Ge4Se3S [P-1], P on S's site, an ordered alloy; DD-RSH-CAM; minimum P–Ge interatomic distance in charge state 0 2.45 Å; off-center distance of the P dopant, charge state 0 0.19 Å; minimum P–Ge interatomic distance in charge state -1 2.44 Å; off-center distance of the P dopant, charge state -1 0.16 Å